Simulation summary

arsenic monosulfide (AsS) (space group F-43m, cubic) / DFT-r2SCAN (remark: doubtful: it includes the strain energy of another functional's geometry) / relative energy vs. the C2/c polymorph 767.8 meV/atom
bismuth dioxide (BiO2) (space group P42/mnm, tetragonal) / DFT (LDA) (remark: doubtful: it includes the strain energy of another functional's geometry) / relative energy vs. the C2/c polymorph 83.00 meV/atom
KAlTe2 (space group Immm, orthorhombic) / PBEsol+D3 (remark: doubtful: it includes the strain energy of another functional's geometry) / relative energy vs. the C2/c polymorph 50.07 meV/atom
silver antimony sulfide (AgSbS2) (space group I41/amd, tetragonal) / DFT-r2SCAN / relative energy vs. the C2/c polymorph 76.24 meV/atom